Relaxed structures from a DFT study of an N dangling bond (backed by two Si) near the interface of nitrided SiO2 on Si0.75Ge0.25(110) strained to Si

They can include metastable forms and reference structures, such as a clean host or a free molecule. Learned potentials proposed many of the starting structures, and made any amorphous part.

A reaction's end (Ge24H6N8O68Si131), relaxed in r2SCAN:
237
Lattice="10.8886 0 0 0 11.5491 0 -0.7137 -0.4219 31.6983" pbc="T T T"
Si 1.356 7.773 0.521
Si 2.538 5.647 0.695
Si 7.756 1.78 0.873
Si 7.949 5.551 0.924
Si 6.668 7.515 0.924
Si 2.818 9.543 0.886
Si 6.535 11.354 0.919
Si 7.954 9.467 1.017
Si 1.25 11.349 1.007
Si 2.333 1.901 1.078
Si 6.529 3.719 1.148
Si 1.058 3.889 1.11
Ge 10.8 7.616 2.615
Si 9.315 1.785 2.721
Si 3.788 5.732 2.752
Si 9.326 5.704 2.818
Si 3.767 1.765 2.946
Ge 5.301 7.554 2.885
Si 3.951 9.511 2.904
Si 9.347 9.521 2.89
Si 5.211 11.445 2.871
Si 10.721 11.425 2.901
Ge 5.102 3.75 2.996
Si 10.597 3.758 2.965
Si 7.949 1.813 4.684
Si 2.496 5.682 4.727
Si 1.133 7.577 4.727
Si 1.142 3.764 4.819
Si 6.626 3.759 4.831
Si 7.988 5.688 4.777
Ge 2.514 9.505 4.811
Ge 7.97 9.514 4.841
Si 6.582 11.468 4.782
Ge 2.466 1.794 4.905
Si 6.609 7.561 4.863
Si 1.092 11.418 4.867
Ge 9.28 1.794 6.694
Si 3.887 5.663 6.664
Si 9.322 5.701 6.715
Si 10.681 7.605 6.694
Ge 3.914 1.82 6.844
Si 5.287 3.77 6.759
Ge 10.697 3.766 6.778
Si 5.237 7.587 6.764
Si 3.9 9.513 6.769
Si 9.313 9.503 6.81
Si 5.281 11.415 6.761
Si 10.658 11.403 6.778
Ge 2.524 5.668 8.645
Si 1.141 7.614 8.644
Ge 1.153 -0.115 8.722
Si 7.944 1.803 8.687
Si 1.159 3.717 8.737
Si 6.599 3.723 8.691
Ge 7.957 5.678 8.675
Si 6.569 7.614 8.711
Si 2.542 9.492 8.692
Si 7.963 9.507 8.735
Si 6.613 11.424 8.705
Si 2.524 1.83 8.78
Si 9.307 1.798 10.62
Ge 5.233 3.741 10.645
Si 3.883 5.697 10.605
Si -0.167 7.636 10.621
Si 5.236 7.598 10.646
Si -0.219 -0.116 10.678
Ge 5.227 -0.126 10.678
Si 3.839 1.811 10.712
Si -0.186 3.69 10.652
Ge 9.369 5.67 10.659
Si 3.847 9.477 10.65
Si 9.324 9.515 10.661
Si 7.946 1.796 12.545
Ge 2.49 5.675 12.537
Si 1.171 -0.124 12.584
Si 1.148 3.693 12.582
Si 6.599 3.696 12.592
Ge 7.94 5.668 12.638
Si 1.125 7.634 12.591
Si 6.553 7.602 12.59
Si 2.53 9.516 12.598
Ge 7.968 9.512 12.644
Si 6.586 -0.094 12.661
Si 2.527 1.786 12.663
Ge 9.286 1.802 14.512
Si -0.236 3.746 14.469
Si 5.235 3.668 14.489
Ge 3.931 5.655 14.499
Si -0.216 7.597 14.539
Si 5.261 7.643 14.537
Si 3.901 9.556 14.527
Ge -0.172 -0.151 14.553
Si 5.292 -0.118 14.649
Si 3.867 1.764 14.625
Si 9.34 5.67 14.572
Si 9.317 9.492 14.628
Si 1.107 3.726 16.355
Si 6.538 3.692 16.406
Si 2.5 5.595 16.38
Ge 1.276 7.618 16.411
Si 6.668 7.661 16.426
Si 2.424 1.814 16.517
Ge 7.932 1.787 16.541
Ge 7.912 5.641 16.507
Si 2.586 9.593 16.463
Si 1.107 -0.134 16.566
Si 8.077 9.515 16.637
Si 6.588 -0.2 16.676
Si 3.923 5.642 18.191
Si 5.225 7.564 18.222
Si 5.214 3.719 18.309
Si -0.156 3.775 18.302
Si 9.435 5.7 18.321
Si -0.009 7.505 18.375
Si -0.248 -0.074 18.541
Si 3.745 1.787 18.451
Si 9.346 1.871 18.455
Si 3.807 9.382 18.462
Si 5.078 -0.104 18.56
Si 9.48 9.38 18.605
O 0.967 3.977 19.513
O 6.339 4.01 19.52
H 8.488 1.935 19.671
O 3.198 5.847 19.657
O 5.964 7.453 19.687
O 2.75 8.899 19.651
O 0.731 0.215 19.833
O 9.056 5.934 19.936
N 0.654 7.089 19.983
O 8.618 9.029 19.974
O 5.633 0.409 20.084
N 3.16 1.421 20.114
Si 1.858 8.066 20.746
Si 1.664 1.046 20.851
Si 4.62 1.293 21.048
Si 10.286 6.34 20.959
Si 1.055 3.912 21.139
Si 6.009 4.042 21.117
O 4.965 2.846 21.335
Si 3.449 5.682 21.252
Si 5.921 7.135 21.268
O 0.89 2.339 21.487
N 5.194 5.548 21.54
Si 8.545 8.458 21.499
O 1.116 9.242 21.589
O 2.518 4.417 21.665
O 7.428 7.317 21.749
N -0.219 4.88 21.809
O 7.348 3.57 21.917
N 2.824 7.162 21.913
O 9.842 7.576 21.924
O 2.01 0.119 22.116
O 5.144 8.3 22.095
O 8.293 9.766 22.387
O 4.667 0.656 22.524
O 8.25 0.909 22.544
Si 1.714 10.219 22.722
Si 7.815 2.43 23.003
Si 3.809 8.128 22.997
O 3.083 9.545 23.266
Si 8.042 11.026 23.342
Si 10.015 4.506 23.375
O 9.187 3.1 23.578
Si 5.514 0.763 23.899
O 6.483 2.111 23.94
O 8.988 5.66 23.853
O 0.652 10.398 23.89
O 6.533 11.047 23.941
O 0.484 4.48 24.273
O 4.233 7.568 24.462
O 9.045 10.842 24.586
O 6.75 6.843 24.725
O 4.423 0.68 25.103
Si -0.34 10.619 25.112
Si 8.167 6.171 25.157
Si 5.336 6.981 25.501
Si 0.93 5.19 25.647
O 0.796 6.826 25.616
O 0.047 0.427 25.913
O 4.825 5.525 25.927
O 9.053 7.325 25.86
O 2.396 4.638 26.058
H 7.899 5.054 26.07
O -0.19 9.32 26.079
Si -0.364 7.733 26.361
Si 4.16 -0.086 26.505
O 5.032 10.126 26.5
O -0.229 4.752 26.693
Si 3.829 4.683 26.846
O 5.563 7.738 26.929
O 2.643 11.002 26.894
O 4.638 3.288 27.056
Si -0.43 0.791 27.413
O 8.976 0.141 27.572
Si 5.644 9.18 27.648
O 4.712 0.808 27.724
O -0.457 2.367 27.703
O 7.165 9.664 27.9
O -0.285 7.453 27.955
Si -0.192 3.917 28.059
Si 4.841 2.289 28.319
O 3.566 5.31 28.322
Si 1.914 10.693 28.325
O 0.625 0.092 28.427
O 1.52 9.151 28.608
Si 8.231 10.665 28.575
O 1.263 4.12 28.716
O 9.604 4.558 29.065
O 4.806 9.229 29.065
O 6.206 2.277 29.186
Si 0.692 7.862 29.172
O 9.381 9.746 29.24
O 3.64 2.688 29.309
Si 2.31 5.187 29.349
O 1.736 6.678 29.466
O 2.951 11.048 29.539
O 7.494 0.017 29.696
O 8.586 2.452 30.039
Si 7.266 1.544 30.199
H 0.461 1.581 30.309
Si 4.002 10.018 30.252
H -0.203 1.348 30.534
Si 9.095 3.923 30.46
N -0.1 8.023 30.709
H 2.79 0.968 30.797
Si 9.677 9.337 30.771
Si 3.465 3.104 30.862
N 2.648 4.632 30.938
O 8.008 4.89 31.165
O 4.985 10.905 31.177
O 3.137 9.077 31.261
H 5.055 7.122 31.433
O 8.27 8.932 31.433
N 2.708 1.724 31.472
O 4.923 3.391 31.475
O -0.574 3.695 31.467
O -0.579 10.643 31.505

A reaction's end (Ge24H6N8O68Si131), relaxed in r2SCAN:
237
Lattice="10.8886 0 0 0 11.5491 0 -0.7137 -0.4219 31.6983" pbc="T T T"
Si 1.356 7.774 0.52
Si 2.538 5.648 0.693
Si 7.756 1.781 0.872
Si 7.949 5.553 0.923
Si 6.668 7.517 0.923
Si 2.818 9.544 0.885
Si 6.535 11.355 0.918
Si 7.954 9.468 1.015
Si 1.25 11.35 1.005
Si 2.332 1.902 1.076
Si 6.529 3.72 1.147
Si 1.058 3.89 1.108
Ge 10.8 7.617 2.614
Si 9.316 1.786 2.719
Si 3.789 5.734 2.751
Si 9.325 5.706 2.817
Si 3.768 1.766 2.943
Ge 5.301 7.555 2.884
Si 3.951 9.513 2.903
Si 9.347 9.523 2.889
Si 5.211 11.447 2.869
Si 10.721 11.426 2.9
Ge 5.103 3.751 2.995
Si 10.597 3.76 2.964
Si 7.949 1.814 4.683
Si 2.496 5.683 4.726
Si 1.133 7.578 4.726
Si 1.142 3.765 4.817
Si 6.626 3.76 4.83
Si 7.988 5.69 4.776
Ge 2.515 9.506 4.809
Ge 7.97 9.515 4.84
Si 6.582 11.469 4.781
Ge 2.467 1.795 4.903
Si 6.609 7.563 4.862
Si 1.092 11.419 4.866
Ge 9.281 1.795 6.692
Si 3.887 5.664 6.663
Si 9.322 5.702 6.714
Si 10.681 7.606 6.693
Ge 3.914 1.821 6.842
Si 5.287 3.771 6.758
Ge 10.697 3.767 6.777
Si 5.237 7.588 6.763
Si 3.9 9.514 6.768
Si 9.313 9.504 6.808
Si 5.281 11.416 6.759
Si 10.658 11.404 6.777
Ge 2.524 5.669 8.644
Si 1.141 7.615 8.643
Ge 1.153 -0.114 8.721
Si 7.944 1.804 8.686
Si 1.159 3.718 8.736
Si 6.599 3.724 8.689
Ge 7.958 5.679 8.673
Si 6.569 7.615 8.71
Si 2.541 9.493 8.691
Si 7.963 9.508 8.734
Si 6.613 11.425 8.704
Si 2.524 1.831 8.778
Si 9.307 1.799 10.619
Ge 5.233 3.742 10.644
Si 3.883 5.698 10.604
Si -0.167 7.637 10.62
Si 5.236 7.599 10.645
Si 3.847 9.478 10.649
Si -0.219 -0.115 10.677
Ge 5.227 -0.126 10.677
Si 3.839 1.812 10.71
Si -0.186 3.691 10.651
Ge 9.369 5.671 10.658
Si 9.324 9.516 10.66
Si 7.946 1.797 12.544
Ge 2.49 5.676 12.535
Si 1.171 -0.123 12.582
Si 1.148 3.694 12.581
Si 6.599 3.697 12.591
Ge 7.94 5.668 12.637
Si 1.125 7.635 12.59
Si 6.553 7.603 12.589
Si 2.53 9.517 12.597
Ge 7.968 9.513 12.643
Si 6.586 -0.093 12.66
Si 2.527 1.787 12.662
Ge 9.286 1.802 14.511
Si -0.236 3.747 14.468
Si 5.235 3.669 14.488
Ge 3.931 5.656 14.498
Si -0.216 7.598 14.538
Si 5.261 7.644 14.536
Si 3.901 9.557 14.526
Ge -0.173 -0.15 14.552
Si 5.292 -0.117 14.648
Si 3.867 1.765 14.624
Si 9.34 5.671 14.571
Si 9.317 9.493 14.627
Si 1.107 3.727 16.354
Si 6.538 3.692 16.405
Si 2.5 5.596 16.379
Ge 1.276 7.619 16.41
Si 6.667 7.662 16.425
Si 2.424 1.815 16.516
Ge 7.932 1.788 16.54
Ge 7.912 5.642 16.506
Si 2.585 9.594 16.462
Si 1.106 -0.133 16.564
Si 8.077 9.516 16.636
Si 6.588 -0.199 16.675
Si 3.923 5.643 18.19
Si 5.225 7.565 18.22
Si 5.214 3.72 18.308
Si -0.156 3.776 18.301
Si 9.435 5.701 18.32
Si 3.745 1.788 18.45
Si -0.01 7.507 18.374
Si -0.248 -0.073 18.54
Si 9.346 1.872 18.454
Si 3.807 9.383 18.461
Si 5.078 -0.103 18.558
Si 9.479 9.382 18.604
O 0.967 3.978 19.512
O 6.339 4.011 19.519
O 2.75 8.9 19.649
H 8.488 1.936 19.67
O 3.198 5.848 19.655
O 5.965 7.454 19.686
O 0.731 0.217 19.832
O 9.056 5.936 19.934
N 0.653 7.09 19.982
O 8.619 9.03 19.973
O 5.633 0.41 20.082
N 3.16 1.423 20.113
Si 1.858 8.068 20.745
Si 1.664 1.048 20.85
Si 4.62 1.295 21.046
Si 10.286 6.341 20.958
Si 1.055 3.914 21.138
Si 6.009 4.044 21.116
O 4.965 2.848 21.334
Si 3.449 5.683 21.251
Si 5.921 7.137 21.267
O 0.89 2.34 21.486
N 5.194 5.549 21.539
Si 8.545 8.46 21.498
O 1.116 9.244 21.588
O 2.518 4.418 21.664
O 7.428 7.319 21.748
N -0.219 4.881 21.808
O 7.348 3.572 21.916
N 2.824 7.164 21.912
O 9.842 7.577 21.923
O 2.01 0.12 22.115
O 5.143 8.302 22.093
O 8.294 9.768 22.387
O 4.667 0.657 22.523
O 8.25 0.91 22.542
Si 1.714 10.221 22.721
Si 7.815 2.432 23.001
Si 3.809 8.13 22.995
O 3.084 9.547 23.265
Si 8.043 11.028 23.34
Si 10.015 4.507 23.374
O 9.187 3.102 23.576
Si 5.515 0.765 23.898
O 6.483 2.113 23.938
O 8.988 5.661 23.852
O 0.652 10.4 23.889
O 6.533 11.048 23.939
O 0.484 4.481 24.272
O 4.234 7.569 24.46
O 9.046 10.846 24.585
O 6.75 6.845 24.723
O 4.423 0.681 25.101
Si -0.339 10.621 25.111
Si 8.167 6.173 25.156
Si 5.337 6.982 25.499
Si 0.93 5.192 25.646
O 0.796 6.827 25.615
O 0.048 0.429 25.912
O 4.825 5.526 25.926
O 9.053 7.327 25.86
O 2.396 4.64 26.057
H 7.898 5.056 26.07
O -0.191 9.322 26.077
Si -0.364 7.735 26.36
Si 4.16 -0.084 26.504
O 5.032 10.127 26.5
O -0.229 4.753 26.692
Si 3.829 4.685 26.844
O 5.563 7.74 26.927
O 2.642 11.003 26.892
O 4.638 3.289 27.055
Si -0.429 0.793 27.412
O 8.977 0.143 27.571
Si 5.644 9.181 27.647
O 4.711 0.809 27.723
O -0.457 2.369 27.703
O 7.166 9.665 27.899
O -0.286 7.455 27.954
Si -0.191 3.919 28.058
Si 4.84 2.291 28.317
O 3.566 5.312 28.32
Si 1.914 10.695 28.323
O 0.625 0.094 28.426
O 1.52 9.152 28.606
Si 8.231 10.666 28.574
O 1.263 4.122 28.715
O 9.604 4.559 29.063
O 4.807 9.229 29.064
O 6.206 2.278 29.185
Si 0.692 7.863 29.171
O 9.382 9.748 29.239
O 3.64 2.691 29.307
Si 2.31 5.189 29.348
O 1.736 6.68 29.464
O 2.952 11.049 29.536
O 7.494 0.018 29.695
O 8.585 2.453 30.037
Si 7.266 1.545 30.198
H 0.458 1.578 30.305
Si 4.002 10.02 30.25
H -0.207 1.352 30.536
Si 9.095 3.924 30.458
N -0.1 8.024 30.708
H 2.786 0.97 30.792
Si 9.677 9.337 30.77
Si 3.464 3.105 30.86
N 2.648 4.634 30.936
O 8.008 4.891 31.163
O 4.985 10.907 31.175
O 3.137 9.079 31.26
H 5.055 7.123 31.432
O 8.27 8.932 31.431
N 2.705 1.725 31.468
O 4.922 3.391 31.475
O -0.573 3.696 31.465
O -0.58 10.643 31.504

A reaction's end (Ge24H6N8O68Si131), relaxed in r2SCAN:
237
Lattice="10.8886 0 0 0 11.5491 0 -0.7137 -0.4219 31.6983" pbc="T T T"
Si 1.354 7.773 0.52
Si 2.536 5.646 0.694
Si 7.754 1.78 0.872
Si 7.947 5.551 0.923
Si 6.665 7.515 0.924
Si 2.816 9.543 0.885
Si 6.533 11.354 0.918
Si 7.952 9.466 1.016
Si 1.248 11.349 1.006
Si 2.33 1.901 1.077
Si 6.526 3.719 1.147
Si 1.056 3.889 1.109
Ge 10.798 7.615 2.615
Si 9.313 1.785 2.72
Si 3.787 5.732 2.752
Si 9.324 5.704 2.817
Si 3.765 1.764 2.944
Ge 5.299 7.554 2.884
Si 3.949 9.511 2.903
Si 9.345 9.521 2.89
Si 5.209 11.445 2.87
Si 10.719 11.424 2.9
Ge 5.1 3.749 2.995
Si 10.595 3.758 2.964
Si 7.947 1.812 4.683
Si 2.494 5.681 4.726
Si 1.131 7.576 4.726
Si 1.14 3.763 4.818
Si 6.624 3.758 4.83
Si 7.986 5.688 4.777
Ge 2.513 9.504 4.81
Ge 7.968 9.513 4.84
Si 6.58 11.467 4.782
Ge 2.465 1.793 4.904
Si 6.607 7.561 4.863
Si 1.091 11.418 4.867
Ge 9.279 1.793 6.693
Si 3.885 5.663 6.663
Si 9.32 5.7 6.714
Si 10.68 7.605 6.694
Ge 3.912 1.819 6.843
Si 5.285 3.769 6.758
Ge 10.695 3.765 6.777
Si 5.235 7.586 6.763
Si 3.898 9.513 6.769
Si 9.312 9.502 6.809
Si 5.279 11.415 6.76
Si 10.656 11.403 6.778
Ge 2.523 5.667 8.644
Si 1.139 7.613 8.643
Ge 1.151 -0.116 8.721
Si 7.942 1.803 8.686
Si 1.157 3.717 8.736
Si 6.598 3.722 8.69
Ge 7.956 5.677 8.674
Si 6.567 7.613 8.711
Si 2.54 9.492 8.692
Si 7.961 9.506 8.735
Si 6.611 11.424 8.704
Si 2.522 1.829 8.779
Si 9.306 1.797 10.62
Ge 5.231 3.74 10.644
Si 3.882 5.696 10.604
Si -0.169 7.635 10.62
Si 5.234 7.598 10.645
Si 3.845 9.476 10.65
Si -0.221 -0.116 10.678
Ge 5.226 -0.127 10.677
Si 3.838 1.81 10.711
Si -0.187 3.69 10.652
Ge 9.368 5.67 10.658
Si 9.322 9.514 10.66
Si 7.944 1.795 12.544
Ge 2.488 5.674 12.536
Si 1.169 -0.125 12.583
Si 1.146 3.693 12.582
Si 6.597 3.695 12.591
Ge 7.938 5.667 12.638
Si 1.123 7.633 12.59
Si 6.552 7.601 12.59
Si 2.529 9.515 12.598
Ge 7.966 9.511 12.643
Si 6.584 -0.095 12.661
Si 2.525 1.785 12.662
Ge 9.285 1.801 14.512
Si -0.238 3.746 14.469
Si 5.234 3.667 14.489
Ge 3.929 5.655 14.499
Si -0.218 7.596 14.538
Si 5.259 7.643 14.536
Si 3.899 9.556 14.526
Ge -0.174 -0.151 14.553
Si 5.291 -0.118 14.648
Si 3.865 1.764 14.624
Si 9.338 5.67 14.572
Si 9.315 9.492 14.627
Si 1.105 3.726 16.355
Si 6.536 3.692 16.405
Si 2.498 5.595 16.38
Ge 1.274 7.617 16.411
Si 6.666 7.661 16.425
Si 2.422 1.814 16.517
Ge 7.93 1.787 16.54
Ge 7.911 5.641 16.506
Si 2.584 9.593 16.462
Si 1.105 -0.134 16.565
Si 8.075 9.515 16.636
Si 6.587 -0.2 16.676
Si 3.921 5.642 18.19
Si 5.223 7.564 18.221
Si 5.213 3.719 18.308
Si -0.157 3.775 18.301
Si 9.433 5.7 18.32
Si -0.011 7.506 18.375
Si -0.25 -0.074 18.541
Si 3.743 1.787 18.45
Si 9.344 1.871 18.454
Si 3.805 9.382 18.462
Si 5.076 -0.104 18.559
Si 9.478 9.381 18.604
O 0.965 3.977 19.512
O 6.337 4.01 19.519
H 8.486 1.936 19.671
O 3.196 5.847 19.656
O 5.963 7.453 19.687
O 2.748 8.899 19.65
O 0.729 0.216 19.833
O 9.055 5.935 19.935
N 0.652 7.089 19.982
O 8.617 9.029 19.974
O 5.631 0.409 20.083
N 3.158 1.422 20.114
Si 1.856 8.067 20.745
Si 1.662 1.047 20.85
Si 4.618 1.294 21.047
Si 10.284 6.341 20.959
Si 1.053 3.913 21.138
Si 6.007 4.043 21.116
O 4.963 2.847 21.334
Si 3.447 5.682 21.251
Si 5.92 7.136 21.267
O 0.888 2.34 21.487
N 5.192 5.548 21.54
Si 8.543 8.459 21.498
O 1.114 9.243 21.589
O 2.516 4.417 21.664
O 7.426 7.318 21.748
N -0.22 4.88 21.808
O 7.346 3.571 21.917
N 2.822 7.163 21.913
O 9.84 7.576 21.924
O 2.008 0.119 22.115
O 5.141 8.301 22.093
O 8.292 9.767 22.387
O 4.665 0.657 22.523
O 8.248 0.909 22.542
Si 1.712 10.22 22.721
Si 7.813 2.431 23.002
Si 3.807 8.129 22.996
O 3.082 9.546 23.265
Si 8.04 11.027 23.341
Si 10.013 4.506 23.374
O 9.185 3.101 23.577
Si 5.513 0.764 23.898
O 6.481 2.112 23.939
O 8.986 5.66 23.853
O 0.65 10.398 23.889
O 6.531 11.047 23.939
O 0.482 4.48 24.272
O 4.231 7.568 24.461
O 9.044 10.845 24.585
O 6.748 6.843 24.724
O 4.421 0.68 25.102
Si -0.342 10.62 25.111
Si 8.165 6.171 25.157
Si 5.334 6.981 25.5
Si 0.928 5.19 25.646
O 0.794 6.826 25.616
O 0.046 0.428 25.913
O 4.823 5.525 25.926
O 9.05 7.325 25.861
O 2.393 4.639 26.057
H 7.896 5.054 26.07
O -0.194 9.321 26.078
Si -0.367 7.733 26.361
Si 4.159 -0.085 26.504
O 5.03 10.126 26.5
O -0.231 4.752 26.692
Si 3.827 4.683 26.845
O 5.561 7.738 26.928
O 2.64 11.003 26.893
O 4.636 3.288 27.055
Si -0.431 0.792 27.413
O 8.975 0.142 27.572
Si 5.642 9.18 27.647
O 4.71 0.808 27.724
O -0.459 2.368 27.703
O 7.164 9.664 27.9
O -0.287 7.453 27.954
Si -0.194 3.918 28.058
Si 4.838 2.29 28.317
O 3.564 5.311 28.32
Si 1.912 10.694 28.324
O 0.623 0.093 28.426
O 1.518 9.151 28.607
Si 8.229 10.665 28.575
O 1.261 4.121 28.715
O 9.602 4.558 29.064
O 4.804 9.228 29.064
O 6.204 2.277 29.186
Si 0.69 7.862 29.171
O 9.379 9.746 29.24
O 3.638 2.689 29.307
Si 2.308 5.188 29.348
O 1.734 6.679 29.465
O 2.95 11.048 29.537
O 7.492 0.017 29.695
O 8.583 2.452 30.037
Si 7.264 1.544 30.199
H 0.454 1.573 30.31
Si 4 10.018 30.251
H -0.211 1.344 30.54
Si 9.093 3.923 30.459
N -0.102 8.022 30.708
H 2.786 0.968 30.795
Si 9.675 9.336 30.77
Si 3.462 3.104 30.861
N 2.646 4.633 30.936
O 8.006 4.89 31.164
O 4.983 10.905 31.176
O 3.135 9.077 31.26
H 5.053 7.121 31.433
O 8.267 8.93 31.432
N 2.703 1.724 31.469
O 4.92 3.39 31.475
O -0.576 3.695 31.466
O -0.582 10.641 31.506

A reaction's end (Ge24H6N8O68Si131), relaxed in HSE06:
237
Lattice="10.8886 0 0 0 11.5491 0 -0.7137 -0.4219 31.6983" pbc="T T T"
Si 1.361 7.775 0.534
Si 2.532 5.649 0.705
Si 7.745 1.773 0.883
Si 7.952 5.546 0.933
Si 6.677 7.511 0.94
Si 2.823 9.542 0.901
Si 6.538 11.341 0.938
Si 7.963 9.46 1.041
Si 1.256 11.347 1.032
Si 2.334 1.902 1.078
Si 1.057 3.888 1.115
Si 6.526 3.716 1.163
Ge 10.805 7.614 2.626
Si 9.312 1.784 2.725
Si 3.785 5.733 2.76
Si 9.326 5.703 2.828
Si 3.771 1.763 2.944
Ge 5.304 7.549 2.896
Si 3.957 9.509 2.917
Si 9.356 9.521 2.908
Si 5.212 11.444 2.883
Si 10.721 11.428 2.917
Ge 5.102 3.752 3.014
Si 10.595 3.757 2.97
Si 7.949 1.813 4.687
Si 2.497 5.681 4.733
Si 1.135 7.574 4.737
Si 1.143 3.764 4.819
Si 6.631 3.76 4.842
Si 7.992 5.688 4.785
Ge 2.515 9.505 4.819
Si 6.583 11.469 4.79
Ge 2.469 1.793 4.906
Si 6.612 7.558 4.874
Ge 7.971 9.514 4.851
Si 1.092 11.418 4.878
Ge 9.281 1.793 6.695
Si 3.89 5.662 6.665
Si 9.325 5.703 6.718
Si 10.682 7.606 6.699
Ge 3.918 1.821 6.846
Si 5.291 3.772 6.764
Ge 10.699 3.766 6.78
Si 5.237 7.586 6.77
Si 3.905 9.513 6.774
Si 9.315 9.502 6.817
Si 5.285 11.415 6.766
Si 10.658 11.402 6.786
Ge 2.525 5.669 8.643
Si 1.143 7.616 8.644
Ge 1.157 -0.115 8.725
Si 7.944 1.803 8.687
Si 1.161 3.717 8.739
Si 6.602 3.723 8.693
Ge 7.959 5.679 8.676
Si 6.569 7.616 8.714
Si 2.545 9.491 8.693
Si 7.964 9.507 8.738
Si 6.616 11.424 8.707
Si 2.526 1.831 8.781
Si 9.309 1.798 10.616
Ge 5.233 3.742 10.645
Si 3.885 5.7 10.602
Si -0.164 7.64 10.618
Si 5.237 7.599 10.645
Si 3.847 9.475 10.649
Si -0.219 -0.115 10.678
Ge 5.226 -0.127 10.676
Si 3.838 1.812 10.711
Si -0.184 3.688 10.652
Ge 9.374 5.672 10.658
Si 9.326 9.516 10.659
Si 7.947 1.797 12.536
Ge 2.487 5.678 12.531
Si 1.174 -0.124 12.578
Si 1.15 3.692 12.579
Si 6.601 3.695 12.589
Ge 7.941 5.668 12.636
Si 1.123 7.639 12.587
Si 6.554 7.603 12.586
Si 2.53 9.517 12.593
Ge 7.968 9.514 12.64
Si 6.587 -0.091 12.658
Si 2.528 1.786 12.66
Ge -0.171 -0.151 14.547
Ge 9.287 1.803 14.502
Si -0.233 3.747 14.464
Si 5.236 3.667 14.482
Ge 3.934 5.656 14.49
Si -0.217 7.599 14.532
Si 5.261 7.648 14.529
Si 3.903 9.559 14.516
Si 5.293 -0.117 14.642
Si 3.869 1.764 14.617
Si 9.343 5.671 14.568
Si 9.316 9.493 14.622
Si 1.111 3.725 16.348
Si 6.536 3.692 16.399
Si 2.5 5.594 16.368
Ge 1.279 7.62 16.4
Si 6.669 7.666 16.413
Si 2.587 9.598 16.449
Si 2.427 1.815 16.505
Ge 7.928 1.785 16.525
Ge 7.911 5.643 16.498
Si 1.111 -0.131 16.556
Si 8.075 9.519 16.627
Si 6.584 -0.201 16.668
Si 3.922 5.64 18.176
Si 5.22 7.564 18.202
Si 5.209 3.714 18.298
Si -0.157 3.777 18.288
Si 9.444 5.706 18.308
Si 3.743 1.783 18.441
Si 9.347 1.873 18.432
Si -0.006 7.512 18.367
Si 3.804 9.382 18.445
Si -0.245 -0.066 18.526
Si 5.071 -0.106 18.549
Si 9.483 9.388 18.588
O 0.946 3.979 19.511
O 6.329 4.002 19.506
O 3.198 5.85 19.639
O 2.747 8.901 19.63
H 8.495 1.931 19.651
O 5.954 7.455 19.666
O 0.718 0.236 19.823
O 9.071 5.931 19.92
N 0.655 7.098 19.972
O 8.622 9.043 19.954
O 5.621 0.403 20.071
N 3.156 1.414 20.099
Si 1.864 8.072 20.732
Si 1.66 1.053 20.841
Si 10.289 6.348 20.947
Si 4.613 1.291 21.035
Si 1.051 3.922 21.134
Si 5.998 4.038 21.1
Si 3.449 5.689 21.232
Si 5.92 7.135 21.243
O 4.951 2.846 21.311
O 0.902 2.349 21.483
N 5.193 5.549 21.516
Si 8.541 8.468 21.474
O 2.513 4.433 21.65
O 1.125 9.243 21.58
O 7.426 7.326 21.716
N -0.216 4.894 21.81
O 7.329 3.563 21.904
N 2.834 7.17 21.894
O 9.835 7.585 21.901
O 2.003 0.121 22.102
O 5.149 8.297 22.073
O 8.288 9.776 22.361
O 4.673 0.666 22.515
O 8.25 0.917 22.53
Si 1.722 10.221 22.71
Si 7.809 2.434 22.991
Si 3.818 8.133 22.976
O 3.096 9.55 23.239
Si 8.048 11.033 23.32
Si 10.01 4.515 23.37
O 9.177 3.113 23.558
Si 5.521 0.764 23.89
O 6.487 2.11 23.934
O 8.984 5.664 23.857
O 0.676 10.394 23.891
O 6.544 11.053 23.924
O 0.471 4.48 24.277
O 4.246 7.588 24.443
O 9.063 10.845 24.551
O 6.748 6.836 24.742
O 4.435 0.67 25.096
Si -0.334 10.607 25.098
Si 8.161 6.157 25.166
Si 5.33 6.999 25.498
O 0.786 6.806 25.639
Si 0.919 5.173 25.657
O 0.05 0.404 25.916
O 4.787 5.558 25.928
O 9.046 7.296 25.888
O 2.385 4.623 26.065
H 7.89 5.025 26.061
O -0.205 9.298 26.05
Si -0.373 7.72 26.37
Si 4.172 -0.073 26.51
O 5.083 10.169 26.541
O -0.233 4.722 26.7
Si 3.814 4.704 26.853
O 5.553 7.762 26.921
O 2.667 10.976 26.898
O 4.657 3.334 27.076
Si -0.416 0.771 27.417
O 8.995 0.116 27.583
O 4.676 0.857 27.715
O -0.45 2.345 27.714
Si 5.659 9.185 27.669
O 7.185 9.639 27.939
O -0.29 7.472 27.967
Si -0.195 3.896 28.069
Si 4.839 2.322 28.326
O 3.537 5.333 28.323
Si 1.936 10.682 28.328
O 0.653 0.088 28.423
O 1.526 9.147 28.62
Si 8.242 10.658 28.596
O 1.252 4.117 28.733
O 9.595 4.534 29.068
O 4.817 9.218 29.082
O 6.199 2.277 29.198
Si 0.686 7.868 29.186
O 3.644 2.727 29.317
O 9.389 9.756 29.278
Si 2.294 5.188 29.36
O 1.711 6.673 29.485
O 2.97 11.035 29.542
O 7.493 0.026 29.692
O 8.573 2.452 30.067
Si 7.257 1.543 30.209
H 0.431 1.537 30.35
Si 4.01 10.005 30.266
Si 9.095 3.919 30.472
H -0.229 1.292 30.579
N -0.096 8.026 30.729
H 2.78 0.977 30.786
Si 9.681 9.334 30.803
Si 3.457 3.115 30.873
N 2.643 4.642 30.949
O 8.019 4.892 31.181
O 4.994 10.881 31.197
O 3.136 9.078 31.276
H 5.072 7.129 31.446
N 2.688 1.732 31.458
O 4.907 3.386 31.503
O -0.57 3.688 31.471
O 8.276 8.924 31.459
O -0.58 10.632 31.546
